First-principles data

| formula | symmetry | functional | result |
|---|---|---|---|
| Al2Mo3Ge4 | #5 | r2SCAN | formation energy per atom -0.22 eV/atom |
| GaMg2AgS4 | #121 | r2SCAN | electric field gradient V_zz at Ag 4.81 ×10²¹ V/m²; silver electric field gradient (EFG) asymmetry parameter 0.00; electric field gradient V_zz at Mg 0.29 ×10²¹ V/m²; magnesium electric field gradient (EFG) asymmetry parameter 0.00; magnitude of e²qQ/h at the Mg site 1.38 MHz; Mg NQR frequency ν_NQR (highest line) 0.415 MHz |
| NpZnKS3 | #63 | r²SCAN+rVV10 | formation energy per atom -1.58 eV/atom |
| CrIn2Se4 | #74 | r²SCAN+rVV10 | formation energy per atom -0.69 eV/atom |